DFT results

According to r2SCAN, CaZn2Sb2 in Amm2 has a mean density of states in a window of roughly ±0.4 eV centred on E$_{F}$ of 0.110 states/eV per atom.
According to SG4, a C$_{i}^{×}$ center in CaY$_{2}$Cu$_{2}$Al$_{7}$ in No. 12 (cell size N$_{atoms}$ = 36) has a mean density of states in a window of roughly ±0.4 eV centred on E$_{F}$ of 0.363 states/eV per atom.
At the BEEF-vdW level, a V$_{Ni}^{×}$ center (next to 8 Al, 1 Co and 5 Ni) in Ru$_{2}$CoNi$_{3}$Al$_{6}$ in No. 99 (cell size N$_{atoms}$ = 48) shows a mean density of states in a window of roughly ±0.4 eV centred on E$_{F}$ of 0.450 states/eV per atom.
According to r2SCAN, a B$_{i}^{×}$ center in Ba$_{2}$La$_{4}$Sb$_{3}$O$_{2}$ in No. 139 (cell size N$_{atoms}$ = 33) has a mean density of states in a window of roughly ±0.4 eV centred on E$_{F}$ of 0.412 states/eV per atom.
At the HSE06 level, a Cl$_{O}$ center (site 5 of 7) in LaTi$_{3}$O$_{7}$ in No. 11 (1/28 substitution) (remark: doubtful: a missing or small moment may come from starting with too little spin, or none) shows a mean density of states in a window of roughly ±0.4 eV centred on E$_{F}$ of 0.084 states/eV per atom.
At the r2SCAN level, a neutral Rh vacancy (13-fold site) in Rh3Al in P4/mbm (32-atom cell) shows a mean density of states in a window of roughly ±0.4 eV centred on E$_{F}$ of 0.841 states/eV per atom.
At the HSE06 level, a V$_{O}^{×}$ center (site 2 of 2) in NaBaTa$_{2}$O$_{6}$ in No. 65 (cell size N$_{atoms}$ = 30) shows a mean density of states in a window of roughly ±0.4 eV centred on E$_{F}$ of 0.186 states/eV per atom.
According to PBEsol, an Ag$_{Pd}$ center (site 2 of 4) in V$_{2}$Pd$_{9}$Ni in No. 123 (1/36 substitution) has a mean density of states in a window of roughly ±0.4 eV centred on E$_{F}$ of 1.186 states/eV per atom, a spin polarization ratio near the Fermi energy of 27.01 %, a total spin magnetic moment of the cell of 1.591 μ_B and a largest local spin magnetic moment μ$_{spin}$ of 0.510 μ_B.
According to HSE06, a neutral C vacancy (site 1 of 4) in Ge3SiC4 in Pm (32-atom cell) has a mean density of states in a window of roughly ±0.4 eV centred on E$_{F}$ of 0.225 states/eV per atom.
According to rev-vdW-DF2, a Nb$_{Hf}$ center (site 2 of 2) in Hf$_{4}$GaSnN$_{2}$ in No. 187 (1/16 substitution) has a mean density of states in a window of roughly ±0.4 eV centred on E$_{F}$ of 0.375 states/eV per atom.
According to mBEEF, a Sc$_{Hf}$ center in YHfGe in No. 129 (1/8 substitution) has a mean density of states in a window of roughly ±0.4 eV centred on E$_{F}$ of 0.720 states/eV per atom.
At the r2SCAN level, Au substituting for Os in GdOs2Si2 in I4/mmm (1 in 10) shows a mean density of states in a window of roughly ±0.4 eV centred on E$_{F}$ of 0.455 states/eV per atom, a spin polarization ratio near the Fermi energy of -6.15 %, a total spin magnetic moment of the cell of 35.64 μ_B and a largest local spin magnetic moment μ$_{spin}$ of 6.815 μ_B.
According to SOGGA11, a V$_{Sn}^{×}$ center in Zn$_{2}$SnAs$_{3}$ in No. 9 (cell size N$_{atoms}$ = 36) has a mean density of states in a window of roughly ±0.4 eV centred on E$_{F}$ of 0.325 states/eV per atom.
At the HSE06 level, a Ni$_{Li}$ center in LiBa$_{2}$RuO$_{6}$ in No. 225 (1/4 substitution) shows a mean density of states in a window of roughly ±0.4 eV centred on E$_{F}$ of 0.177 states/eV per atom, a spin polarization ratio near the Fermi energy of 85.52 %, a total spin magnetic moment of the cell of 7 μ_B and a largest local spin magnetic moment μ$_{spin}$ of 1.769 μ_B.
According to LDA (VWN)+SOC, NiCd3 in Pm-3m has a mean density of states in a window of roughly ±0.4 eV centred on E$_{F}$ of 0.449 states/eV per atom.
At the vdW-DF3-opt1 level, ordered Hf$_{1.5}$Zr$_{1.5}$In$_{4}$ in No. 38 shows a mean density of states in a window of roughly ±0.4 eV centred on E$_{F}$ of 0.675 states/eV per atom.
According to r2SCAN, scandium replacing europium (8-fold site) in Eu$_{5}$Bi$_{3}$ in P6$_{3}$/mcm, No. 193 (1 in every 20 substituted) has a mean density of states in a window of roughly ±0.4 eV centred on E$_{F}$ of 2.647 states/eV per atom, a spin polarization ratio near the Fermi energy of 98.80 %, a total spin magnetic moment of the cell of 138 μ_B and a largest local spin magnetic moment μ$_{spin}$ of 7.099 μ_B.
At the r2SCAN level, a neutral In-on-Mn antisite in V6MnIn in Pm-3 (32-atom cell) shows a mean density of states in a window of roughly ±0.4 eV centred on E$_{F}$ of 0.986 states/eV per atom.
According to r2SCAN, Co$_{3}$Ni$_{2}$AgAl$_{15}$ in No. 8 has a mean density of states in a window of roughly ±0.4 eV centred on E$_{F}$ of 0.383 states/eV per atom, a spin polarization ratio near the Fermi energy of -13.57 % and a largest local spin magnetic moment μ$_{spin}$ of 0.964 μ_B.
According to PBEsol, a neutral N vacancy in Hf6C3N2O in P-1 (36-atom cell) has a mean density of states in a window of roughly ±0.4 eV centred on E$_{F}$ of 0.248 states/eV per atom.
According to PBEsol, a Fe$_{Ni}$ center in Y$_{2}$NiGe$_{3}$ in No. 191 (1/4 substitution) has a mean density of states in a window of roughly ±0.4 eV centred on E$_{F}$ of 0.463 states/eV per atom, a spin polarization ratio near the Fermi energy of -13.19 % and a largest local spin magnetic moment μ$_{spin}$ of 1.176 μ_B.
According to BEEF-vdW, Ta substituting for Hf in Hf2TiNbSi8 in C222 (1 in 8) has a mean density of states in a window of roughly ±0.4 eV centred on E$_{F}$ of 0.269 states/eV per atom.
At the r2SCAN level, ordered CrHf$_{0.5}$Zr$_{0.5}$N$_{2}$ in No. 160 shows a mean density of states in a window of roughly ±0.4 eV centred on E$_{F}$ of 0.235 states/eV per atom, a spin polarization ratio near the Fermi energy of -31.27 % and a largest local spin magnetic moment μ$_{spin}$ of 2.654 μ_B.
At the HLE17 level, an Al$_{Cu}^{×}$ center (site 2 of 3) in ordered Ta$_{0.5}$Nb$_{0.5}$CuAl in No. 38 (cell size N$_{atoms}$ = 36) shows a mean density of states in a window of roughly ±0.4 eV centred on E$_{F}$ of 0.629 states/eV per atom.